Formula  Case  Method  Computed band gap Eg [eV]
AuMgSr2  thin film exposing the (110) face, approximately 8 Å thick, indexed in the unit cell of the ordered structure  DFT-LDA  0.00